DFT-PBEsol gives the (101) surface of Hf2Ge (I4/mcm) (4.1 Å film) a N(E) within ~0.2 eV of EF of 1.136 states/eV per atom.

DFT-PBEsol gives Li2TeF6 (P312) a ΔEf of -2.5 eV/atom.

EAM (force field) predicts that the (001) face of Ti5Mo (P-1) (t_film = 13.2 Å) has a γ_surf of 1.3 J/m2.

DFT-PBEsol gives Mn2Al3Si2 (Cm) a frequency of the lowest Γ-point optical mode (negative values denote imaginary frequencies) of 125.0 cm^-1.

mBEEF predicts that RuO2 (ruthenium dioxide) (Pa-3) has a N(E) within ~0.4 eV of EF of 0.499 states/eV per atom.

DFT (r2SCAN) gives ZrRhAl5 (P4/mmm) a N(E) within ~0.4 eV of EF of 0.295 states/eV per atom.

r²SCAN+D3(BJ) gives the (100) face of MgGa2GeO6 (C2/c) (t_film = 8.3 Å) an ionization potential of 7.7 eV.

DFT-PBEsol predicts that Hf5MoN6 (P-62m) has a N(E) within ~0.4 eV of EF of 0.341 states/eV per atom, a G_Hill of 161.0 GPa, a Hill-averaged Young's modulus of 406.7 GPa, a stiffness matrix element C11 of 537.0 GPa, a stiffness matrix element C12 of 157.5 GPa and a stiffness matrix element C13 of 155.0 GPa.

BLYP predicts that a neutral Au monovacancy (site 2 of 5) in Mg2Au9 (P-1) (33-atom supercell) has a N(E) within ~0.4 eV of EF of 0.270 states/eV per atom.

HSE12s predicts that Nb2Co3Cu (Ama2) has a N(E) within ~0.4 eV of EF of 0.495 states/eV per atom, a spin polarisation in the vicinity of the Fermi level of 4.28 % and a max. atomic spin moment ms of 2.367 μB.

DFT (r2SCAN) gives the (110) face of Zn3S2Se (Cmc21) (t_film = 3.8 Å) an ionization potential of 6.4 eV.

DFT-PBEsol gives neutral Mn on the Pd site (site 2 of 4) in MnPd9Ga2 (P4/mmm) (48-atom supercell) (remark: not the ground state) a N(E) within ~0.4 eV of EF of 0.710 states/eV per atom, a spin polarisation in the vicinity of the Fermi level of 11.21 %, a total magnetization of the cell of 20.48 μB and a max. atomic spin moment ms of 3.812 μB.

r²SCAN+rVV10 predicts that the (11-20) surface of Ti4SnC2Se (P-6m2) (4.8 Å film) has a N(E) within ~0.2 eV of EF of 0.344 states/eV per atom.

PET-OMat-S (machine-learned potential) predicts that a neutral H interstitial in MgMnBi2S4Cl2 (C2/m) (pure-element reservoirs, 30-atom supercell) (remark: not the ground state) has a formation enthalpy of 1.1 eV.

DFT (r2SCAN) gives Fe2CoNi3 (Cmmm) a ΔEf of -0.1 eV/atom.

r²SCAN+rVV10 gives the (101) face of SrCo2Sb2 (I4/mmm) (t_film = 12.0 Å) a N(E) within ~0.2 eV of EF of 0.485 states/eV per atom, a spin polarisation in the vicinity of the Fermi level of -0.22 % and a max. atomic spin moment ms of 1.791 μB.